Simulation summary

Q: What does PBE give for the monoclinic CoPdNi2 (010) surface (C2/m) (thickness t = 7.8 Å)?
A: The work function is 4.46 eV.

Task: estimate the optB86b-vdW result for the monoclinic Ta3Ge4Si2 (001) surface (C2) (thickness t = 20.0 Å).
Answer: work function 4.49 eV